[HSE] 4H-carborundum, defect pair of a nitrogen atom occupying a carbon lattice site and a carbon antisite on the silicon site (N_C–C_Si), 4H polytype, charge 0, spin 1/2, on the hexagonal site of C and the quasi-cubic site of Si, about Cs symmetry, nucleus: C with 1 C at 1.57 Å and 3 Si at 1.90 to 1.95 Å, 1.57 Å from the atom with the most spin, mean of 2 alike: carbon-13 contact hyperfine coupling = -20.8 MHz, b(¹³C) (where A∥ = a + 2b) = 2.09 MHz, spin-up minus spin-down electron count in the atom's Voronoi cell = 0.017 electrons, s contribution to the site's PAW-sphere spin magnetisation = -0.003 electrons, PAW-sphere p spin population of the atom = -0.006 electrons
[r²SCAN on HSE06 geometries] carbon (space group Fd-3m), substitutional molybdenum atom (Mo_C), charge 0, spin 1, about Td symmetry, nucleus: C with 4 C at 1.54 to 1.56 Å, 2.96 Å from the atom with the most spin, mean of 12 alike (remark: in a test radical the isotropic part was over 25% off the all-electron value): carbon-13 contact hyperfine coupling = -0.22 MHz, b(¹³C) (where A∥ = a + 2b) = 0.68 MHz